Computed values

crystal  space group  functional  wavenumber of the lowest-lying optical phonon at the Brillouin zone centre (negative if imaginary) [cm^-1]
LaScNb2O8  C2  MACE-MPA-0+D3(BJ) (machine-learned potential)  115.9